{"compound": "orthorhombic Pb4Sn2S4TeSe", "space_group": "Amm2", "method": "PBE", "maximum distance from Se to its first-shell neighbors [Å]": 3.109}
{"compound": "L21 Rh2CuSn", "system": "biaxial ε∥ = +3.6%, (001) plane", "method": "r²SCAN", "remark": "without LO-TO splitting", "highest Γ-point phonon frequency [cm-1]": 198}
{"compound": "rock-salt PbTe", "system": "[001] axis strained uniaxially by +1.2%", "method": "GW (G₀W₀@PBE)", "computed direct band gap [eV]": 1.066, "observed": "unstrained PbTe (rocksalt, Fm-3m): smallest direct gap 0.32 eV (300 K, direct)"}
{"compound": "Ba4BiAs", "space_group": "Cmcm", "system": "+2.25% biaxial strain in the (100) plane", "method": "PBE", "lattice parameter a [Å]": 7.293, "lattice constant b [Å]": 19.04, "cell length c [Å]": 7.592, "theoretical density [g/cm^3]": 5.250, "mean NN distance [Å]": 3.551, "minimum first-shell coordination distance d_min of Ba [Å]": 3.492}
{"compound": "tetragonal PbBi2Te4", "space_group": "I-4m2", "method": "PBE", "remark": "without LO-TO splitting", "highest Γ-point phonon frequency [cm-1]": 100}
{"compound": "orthorhombic GeTaCSn", "space_group": "Pmm2", "method": "r2SCAN+rVV10", "mean density of states in a window of roughly ±0.2 eV centred on EF [states/eV per atom]": 0.508, "average Fermi velocity [10⁵ m/s]": 5.032}
{"compound": "orthorhombic AlB3N4", "space_group": "Amm2", "method": "optB86b-vdW", "computed bandgap [eV]": 2.45}
{"compound": "orthorhombic InAl7N8", "space_group": "Cmmm", "method": "GLLB-SC", "computed bandgap [eV]": 6.14}